First-principles data

| compound | symmetry | theory | result | measured |
|---|---|---|---|---|
| Mg2Cu3SbO6 | R-3c | HSE06 hybrid DFT | formation energy -1.6 eV per atom | - |
| X2 phase YSO | - | r2SCAN meta-GGA | bulk modulus 99 GPa | bulk modulus 108 GPa (X2, ceramic) |